Simulation summary

Ba2 O6 Pb1 Zr1 [Fm-3m, #225] | DFT (PBEsol) | unit-cell edge length a: 8.449 Å
Al3 As1 Sb2 [P3m1, #156], Si replacing Sb (Si_Sb) (site 4 of 4), x_Si = 25% | PBE+D3(BJ) | calculated maximum bandgap in the neighbourhood of the Fermi energy: 0.235 eV | calculated energy separation between the highest filled and lowest empty states: 0.000 eV
tetragonal hafnia | rev-vdW-DF2 | calculated Eg (direct): 4.768 eV [experimental value: HfO2 (phase not stated): smallest direct gap 5.9 eV]
Pt3 S3 Se3 Sn1 Te2 [Pm, #6] | MACE-MPA-0 (machine-learned potential) (remark: doubtful: it relaxed to a cell whose proportions differ from the given one's by over 8%) | Debye temperature ΘD from the average sound velocity: 150.9 K
Bi4 Se1 Te2(11-20) slab [R-3m, #166], 6.6 Å slab | SevenNet-0 (machine-learned potential) | surface energy per unit area: 0.2 J m-2
As1 Ga1 In3 N3(11-20) slab [P3m1, #156], 5.4 Å slab | HSE06 hybrid DFT | calculated Eg (direct): 0.976 eV
C3 Hf4 N1(11-20) slab [R-3m, #166], 6.5 Å slab | DFT (PBEsol) | surface energy per unit area: 3.7 J m-2
Nb2CN [Pmmn], (001) surface, 18.8 Å film | DFT (PBEsol) | N(E) within ~0.2 eV of EF: 0.418 states/eV per atom
GeSi3 [Cmcm], (110) surface, 19.0 Å film, hydrogen-capped | r2SCAN meta-GGA | slab thickness between the outermost non-H nuclei: 16.56 Å | minimum pair distance r_min (H atoms omitted): 2.344 Å
CdHgSSe [R3m], (11-20) surface, 8.6 Å film | PET-OMAD-S (machine-learned potential) | surface energy per unit area: 0.3 J m-2
cubic perovskite strontium metasilicate, neutral Sr-site vacancy (V_Sr), 40-atom simulation cell, with respect to the elemental phases | MACE-MPA-0 (machine-learned potential) | energy of formation: 7.9 eV
NbW3 [Cmmm], (010) surface, 9.0 Å film | DFT (PBEsol) | N(E) within ~0.2 eV of EF: 0.756 states/eV per atom
Al2 B1 Ga1 N4 [Aem2, #39], neutral B-on-Al antisite defect (B_Al) (site 1 of 2), supercell of 32 atoms | PBEsol+D3 | calculated maximum bandgap in the neighbourhood of the Fermi energy: 2.937 eV | calculated energy separation between the highest filled and lowest empty states: 2.937 eV
KF (potassium fluoride) [Fm-3m, #225], (001) facet, 15.9 Å slab | DFT (PBEsol) | mean NN distance: 2.632 Å | film thickness measured between the outermost atomic centers: 13.25 Å | smallest interatomic separation: 2.620 Å
Hf2 S10 Zr3 [C2/m, #12], free-standing 2D crystal, 1 monolayer | PBE+D3(BJ) (remark: doubtful: differences from other cells or methods may come from unequal k-meshes, smearings or other settings) | effective mass of electrons: 0.49 m_0
Li1 O2 Ti1 [I41/amd, #141] | DFT (PBEsol) | N(E) within ~0.2 eV of EF: 0.296 states/eV per atom